Simulation summary

gas-phase dissociation Cr(acac)3⁻ → Cr(acac)2 + acac⁻, acac: acetylacetonato | ωB97M-V//ωB97X-D3(BJ) (remark: not checked against measurements; a ground state's spin is unsure) | dissociation energy at 0 K 0.95 eV
InGaZnO₄ in the amorphous state, O atom (bonded to 2 In and 1 Ga; 3.38 Å from the defect) at an O vacancy holding one H (charge -1; as H on metal; the missing O was bonded to 1 In, 1 Ga and 1 Zn; nearest metals In at 1.6 Å, Ga at 1.7 Å, Zn at 2.5 Å, Zn at 2.7 Å and Ga at 3.7 Å) | LAK on r2SCAN geometries (remark: such values missed their lab check; a learned potential made the glass; metals trap two of the electrons, and in HSE06 such forms are almost never as stable as charge +1) | quadrupole coupling C_Q of ¹⁷O 5.23 MHz
PH₃* → PH₂* + H* on the Mo/N-terminated β-Mo₂N(001) surface | rev-vdW-DF2 (remark: not checked against measurements) | reaction energy (each species adsorbed separately) -0.91 eV
Mo(110) (clean surface), reaction Si(NCO)4 → Si(NCO)3* + NCO*, 1.12 nm² cell | r2SCAN+rVV10 | Si-N distance at the transition state (a bond that the reaction breaks) 2.68 Å | lower bound on the transition state's imaginary frequency 195 cm-1 | zero-point correction to the transition-state energy (relative to the separated reactants) -0.20 eV
Sn-doped t-ZrO₂ (P42/nmc) with 3.12% cation substitution and 3.12% of O sites vacant, the vacancies left uncompensated, stress-free, one quasi-random Zr31SnO62 cell | r2SCAN meta-GGA (remark: the same calculation in r2SCAN+rVV10 missed its lab check) | energy relative to the polar Pca21 phase 7.0 meV per formula unit
pseudomorphic Re film on monolayer WS₂, 2 monolayers | r2SCAN+rVV10 | work function 4.86 eV | shortest distance from the first layer to substrate S 2.44 Å | Bader charge per atom of the first layer 0.20 e | magnitude of the top layer's Hirshfeld spin moment per atom 0.00 μB | top layer's d-band centre relative to the Fermi level -1.29 eV
gas-phase reaction In(NMe2)2(OiPr) → In(NMe2)(OiPr) + NMe2 | CCSD(T)//PBE0-D3(BJ) (remark: not checked against measurements) | bond dissociation enthalpy at 298 K 231.8 kJ/mol
Si–H bond cleavage in Si(OH)F₂-H by HF₂⁻ in aqueous solution, 3 further explicit waters, etchant at 1 mol/L, associative path | LC-ωPBE-D3(BJ)/SMD//B3LYP-D4 (remark: this method missed its lab check; the change with temperature is unreliable) | log10 of the Eyring rate per bond in s⁻¹ (80 °C, 1 mol/L of etchant) 4.3
the reaction CCF3* → CCF2* + F* on Ir(111) | rev-vdW-DF2 (remark: not checked against measurements) | reaction energy (each species adsorbed separately) 0.48 eV
hydroxylated MgO(111), with 13.1 bridging OH per nm², band of the Si-O stretch of O bonded to three Mg and Si (one mode per cell) at the reacting site after the step O-H* + SiMe3(NMe2) → O-SiMe3* + HNMe2, 0.9 nm² cell | rev-vdW-DF2 (remark: not checked against measurements; the product may have lower forms) | infrared intensity (per cell, field normal to the surface) 130 km/mol
an O vacancy near the interface of amorphous Al2O3 on amorphous InGaZnO4, 2.4 Å into the amorphous InGaZnO4 from interface 1 | r2SCAN meta-GGA (remark: one site in one model; one charge is only metastable; the glass itself may hold the carrier; a nearby site is lower; a lower state of another sort isn't counted; a lower structure may be missing; the same calculation in HSE06 missed its lab check) | transition level above valence band of amorphous InGaZnO4 (+2/+1) 2.03 eV | transition level above valence band of amorphous InGaZnO4 (+2/0) 1.74 eV
In₂O₃ in the amorphous state, In atom (bonded to 5 O; 3.90 Å from the defect) at an O vacancy (charge 0; the missing O was bonded to 3 In; nearest metals In at 1.9 Å, In at 2.4 Å, In at 3.1 Å, In at 3.7 Å and In at 3.8 Å) | HSE06 on r2SCAN geometries (remark: such values missed their lab check, which had only other elements; a learned potential made the glass; the structure isn't a minimum in HSE06; it may ionize in a larger cell; includes a lasting rearrangement of the glass) | quadrupole coupling C_Q of ¹¹⁵In -243 MHz
perovskite SrTiO₃ with 1 V_Ti + 2 V_O per 8 f.u., lowest arrangement found, stress-free, space group P1, pseudocubic axes a ≤ b ≤ c | PBEsol on r2SCAN+rVV10 geometries (remark: this method missed its lab check) | optical permittivity along a 5.40 | optical permittivity along b 5.38 | optical permittivity along c 5.32
a free-standing (211) film of 5 cation layers cut from antipolar orthorhombic (Pbca) ZrO2, indexed on a 10.1 × 5.3 × 5.1 Å cell, with 8 H2O taken up on each face per 91 Å² cell | LDA on r2SCAN+rVV10 geometries (remark: not checked against measurements) | energy relative to the bulk monoclinic (P21/c) phase and free H2O at 0 K -172.9 meV per cation | energy of the crystal that it was cut from relative to the bulk monoclinic (P21/c) phase 26.4 meV per cation
CaMgSi₂O₆ in the amorphous state, reaction Mg-O + H2O → Mg-OH + H-O of one molecule with one Mg-O bond, at one 2.02 Å bond picked for a low transition state and for a low product, with the attacked Mg bonded to 5 O, and the leaving O to 1 Si, 1 Mg and 1 Ca at angles of 88° and 118° to the bond | r2SCAN on r2SCAN+rVV10 geometries (remark: barely checked against measurements; a learned potential made the glass; other bonds change too; probably about 0.2 eV too low, to judge by coupled cluster on molecules; the search is unsure in glasses with a metal; the attacked bond doesn't fully break; includes a lasting rearrangement of the glass) | transition-state energy (relative to the free gas and the empty glass) -0.71 eV
bare W(110), reaction 2 SiC4H11O3* → SiC4H10O3* + C4H10 + SiH2O3* at a full inhibitor layer of butyltrihydroxysilane (bound by Si(nBu)(OH)3 → SiC4H11O3* + ½ H2; 5.4 per nm²), 1.48 nm² cell | rev-vdW-DF2//r2SCAN+rVV10 (remark: r2SCAN+rVV10 missed its lab check on layers' densities and losses; other bonds change too) | activation barrier 2.23 eV
Cl-atom loss on electron ionization of gaseous GeCl₂Br₂ (products: GeClBr₂⁺ + Cl + 2 e⁻) | ωB97M-V//ωB97X-D3(BJ) (remark: not checked against measurements) | thermochemical threshold energy at 0 K 11.92 eV
amorphous SiO2 with 4.1 OH per nm², surface O atom (bonded to H and Si, and to Mg of the adsorbate; level with the adsorbate-free surface's top heavy atom; one of 2 alike) beside intact adsorbed MgCp2, coverage 0.69 per nm² | HSE06 ΔSCF on r2SCAN+rVV10 geometries (remark: its lab check passed, but had no case like this; one small patch, and a learned potential made the glass; the surface is metastable, as it has a lower form; partly dissociated, with a bond stretched by over 18%) | core-level O 1s binding energy (from the vacuum level of the adsorbate-free surface, calibrated to one measured line) 538.03 eV | core-level O 1s binding-energy shift (relative to the substrate's own line) -0.14 eV
the gas-phase reaction MoCl4(NCMe)2 → MoCl3(NCMe)2 + Cl, NCMe: acetonitrile | CCSD(T)//PBE0-D3(BJ) (remark: a ground state's spin is unsure) | bond dissociation enthalpy at 298 K 273.0 kJ/mol
gas-phase dissociative ionization e⁻ + Te(OEt)2 → Te(OEt) + OEt⁺ (rearranged) + 2 e⁻ | CCSD(T)//ωB97X-D3(BJ) (remark: not checked against measurements) | thermochemical threshold energy at 0 K 8.79 eV
bare Ru(10-10) slab, surface Ru atom (bonded to 10 Ru; 0.7 Å below the surface's top heavy atom; one of 8 alike) | PBEsol ΔSCF on r2SCAN+rVV10 geometries | core-level Ru 3d5/2 binding energy (from the Fermi level, calibrated to one measured line) 279.85 eV | core-level Ru 3d5/2 binding-energy shift (relative to the substrate's own line) -0.14 eV
gas-phase EI fragmentation pathway MoO₂Cl(OH) + e⁻ → [MoO₂Cl]⁺ + OH + 2e⁻ | PBE0-D3(BJ)//ωB97X-D3(BJ) (remark: not checked against measurements) | thermochemical threshold energy at 0 K 13.86 eV
W4 cluster adsorbed on clean alpha-MoO₃(010), lowest form found, unreacted with the surface | rev-vdW-DF2 (remark: the same calculation in r2SCAN+rVV10 missed its lab check; an atom lies within the surface; a larger cell may hold a lower, longer shape; rests on an intact structure that is metastable against reacting with the surface) | energy per atom relative to the bulk metal 1.36 eV | binding energy per atom against free atoms (positive if bound) 7.38 eV | energy to split into adsorbed clusters of 2 and 2 atoms -0.27 eV
B-Ta2O5 in C2/c, Pb on Ta's site | r2SCAN meta-GGA | distance from the Pb atom to its nearest neighbour, O (charge -3) 2.23 Å | displacement of the Pb atom from the lattice site (charge -3) 0.18 Å
hydroxylated α-Al₂O₃(0001) surface with 15.3 bridging OH groups per nm², surface Al atom (bonded to 5 O; 1.4 Å below the adsorbate-free surface's top heavy atom) beside intact adsorbed TaCl5, coverage 0.73 per nm² | PBEsol ΔSCF on r2SCAN+rVV10 geometries (remark: its lab check passed, but had no case like this; its calibration, in a metal, may not carry over; a bond of the surface opens) | core-level Al 2p3/2 binding energy (from the vacuum level of the adsorbate-free surface, calibrated to one measured line) 77.73 eV
zinc-blende GaAs, Ge-for-Ga substitution | DD-RSH-CAM + a hydrogenic model with r2SCAN's band mass (remark: spin-orbit coupling matters here, and is left out; this method missed its lab check) | transition level above valence band (+1/0) 1.57 eV | transition level below conduction band (+1/0) 0.00 eV; vs measured: GaAs (F-43m): defect level below the conduction band 6.1 meV (for Ge, donor)
Si vacancy on the Os/Si-terminated (110) surface of CsCl-type OsSi, ideal cut | RPBE + transition-state theory with r2SCAN vibrations (remark: the same calculation in r2SCAN missed its lab check on pure metals' adatoms; this ideal face wouldn't be stable in equilibrium) | log10 of the defect's own diffusion coefficient in cm²/s at 300 °C (across [001]) -15.0 | log10 of the surface mass-transport diffusivity δD in cm³/s at 100 °C (across [001], stoichiometric crystal) -60.0 | log10 of the surface mass-transport diffusivity δD in cm³/s at 300 °C (across [001], stoichiometric crystal) -42.1 | log10 of the surface mass-transport diffusivity δD in cm³/s at 400 °C (across [001], stoichiometric crystal) -37.2
Fe–Cu pair (neutral atoms, isolated), lowest electronic state found, relative to the separate atoms | scalar-relativistic Hartree-Fock (remark: not checked against measurements) | interaction energy (2 Å apart) 1.395 eV
aluminum on Sc sites in the Al₃Sc(111) / Ta-terminated WC-type TaN(0001) coincidence interface, most stable site, one antisite atom per 0.87 nm², matched at 1:4 surface cells, rotated by 0°, TaN strained by -1.6% and -1.6% | r2SCAN meta-GGA (remark: an idealized interface, with no sites tried inside the TaN) | shortest Al-Ta distance from the antisite atom 2.85 Å | shortest Al-Al distance from the antisite atom 2.86 Å | shortest Al-N distance from the antisite atom 3.79 Å | Voronoi volume of the Al antisite atom 16.8 Å³
Sb in place of one Si atom in the top plane of the Si-terminated MnP-type RhSi(011) surface, axes b < a < c | r2SCAN+rVV10 on rescaled rev-vdW-DF2 geometries (remark: the same calculation in rev-vdW-DF2 missed its lab check on pure metals) | substitution energy (Sb taken from gaseous SbH3 minus 3/2 H2, Si returned to solid Si) -1.63 eV | segregation energy (from the like site 4.2 Å deep, negative if this site is favored) -1.68 eV
GaAs (space group F-43m) doped with 3.4×10²⁰ cm⁻³ Zn occupying 1.56% of the Ga sublattice, periodic array of neutral dopants, at the undoped r2SCAN lattice, no spin-orbit coupling | LAK on r2SCAN geometries (remark: not checked against measurements) | shift of the valence band edge on doping (aligned at the host's cores) 0.054 eV | spectral weight kept by the valence band edge 97 % | share of the valence band edge on Zn 1.5 % | shift of the conduction band edge on doping (aligned at the host's cores) 0.029 eV | spectral weight kept by the conduction band edge 98 % | share of the conduction band edge on Zn 0.2 %
reaction CH₂CHCH* → C₂H₂* + CH₂* on Ni-terminated δ-Ni₂Si(100) (axes b < a < c) | RPBE//rev-vdW-DF2 (remark: the surface itself rearranges) | activation barrier from the adsorbed reactant 1.30 eV